Calculated properties

Formula & System & Functional & Remark & Ionization energy [eV] \\
\hline
As$_2$Se$_3$ & sheet, biaxial in-plane strain ε = +2.4% & GGA-PBEsol & - & 5.31 \\
AgF & sheet, biaxial in-plane strain ε = +2% & HSE & - & 6.69 \\
InS & sheet & GGA-PBEsol & - & 6.42 \\
BiOI & sheet, +0.75% biaxial strain in its plane & rSCAN & - & 6.69 \\
Ga$_2$TeSe & sheet & GGA-PBEsol & doubtful & 5.39 \\
Sb$_4$S$_3$Se$_3$ & sheet, biaxial in-plane strain ε = +1% & GGA-PBEsol & doubtful & 5.53 \\
As$_4$S$_3$Te$_3$ & sheet, biaxial in-plane strain ε = +1.5% & GGA-PBEsol & doubtful & 6.00 \\
AmOBr & sheet, biaxial in-plane strain ε = +2.25% & HSE & - & 6.73 \\
WMo$_2$S$_6$ & sheet, biaxial in-plane strain ε = +3% & r²SCAN & - & 5.86 \\
CuCl2 & sheet & r²SCAN & - & 7.11 \\
ZrS$_2$ & sheet & DFT-LDA & - & 6.49 \\
GaB$_3$N$_2$P$_2$ & sheet & GGA-PBEsol & - & 5.14 \\
TiCl$_3$ & sheet, +2% uniaxial strain along the shortest lattice vector & GGA-PBEsol & doubtful & 5.12 \\
CdSnSeTe & sheet, biaxial in-plane strain ε = +2% & MS2 & doubtful & 5.15 \\
ScSbSe$_3$ & sheet, biaxial in-plane strain ε = -0.8% & GGA-PBEsol & doubtful & 6.16 \\
Ge2Bi2S5 & sheet, on the lattice of Ge2Bi2Se5 & TASK & - & 6.01 \\
NbSe$_2$Cl$_2$ & sheet, in-plane uniaxial ε = +1%, ⊥ shortest lattice translation & HSE & - & 5.91 \\
CdSn$_5$O$_6$ & sheet, biaxial in-plane strain ε = +0.8% & r²SCAN & doubtful & 5.00 \\
As$_5$P & sheet & r²SCAN & doubtful: it relaxed to a cell whose proportions differ from the given one's by over 8% & 4.84 \\
HfZrTi$_2$Se$_8$ & sheet, +1% in-plane uniaxial strain perpendicular to the shortest lattice vector, other dimensions fixed & HSE & - & 5.83 \\
Sn$_2$GeSe$_6$ & sheet, biaxial in-plane strain ε = -1% & r²SCAN & - & 6.07 \\
HfSn2S6 & sheet, +2.4% biaxial strain in its plane & SCAN & - & 7.13 \\
AgAs2BiSe6 & sheet & GGA-PBEsol & doubtful & 5.65 \\
Sn$_2$S$_3$Se & sheet & GGA-PBEsol & - & 6.23 \\
GdI$_3$ & sheet & PBEsol+U & - & 5.82 \\
Bi$_2$O$_2$ClBr & sheet, biaxial in-plane strain ε = +1% & r²SCAN & - & 7.68 \\
ThNI & sheet & GGA-PBEsol & - & 5.88 \\
SnGeS$_4$ & sheet & HSE & - & 7.15 \\
WMoO$_6$ & sheet, biaxial in-plane strain ε = +0.8% & HSE12s & doubtful & 9.63 \\
TlF & sheet & DFT-LDA & - & 5.90 \\
PbI2 & sheet, +1% biaxial strain in its plane & rSCAN & - & 6.78 \\
YI$_3$ & sheet, at the lattice parameters of NpI$_3$ & GGA-PBEsol & - & 5.80 \\